a-InGaZnO4 (cooling rate 3 K/ps), O atom (bonded to 1 In and 2 Ga at 1.84 to 2.15 Å), defect-free, melt-quenched sample 2
functional: LAK on r2SCAN geometries
remark: such values missed their lab check; a learned potential made the glass
¹⁷O quadrupolar coupling constant C_Q: 4.76 MHz